Simulation summary

Q: What does MACE-MPA-0 (machine-learned potential) give for Al2 In1 O6 Y1 (space group R32, no. 155)?
A: The lowest q = 0 optical phonon frequency ν_opt (minus sign if imaginary) is -110.8 1/cm.

Task: estimate the MACE-MPA-0 (machine-learned potential) result for Mg1 S5 Te1 Zn5 (space group P3m1, no. 156).
Answer: lowest q = 0 optical phonon frequency ν_opt (minus sign if imaginary) 22.64 1/cm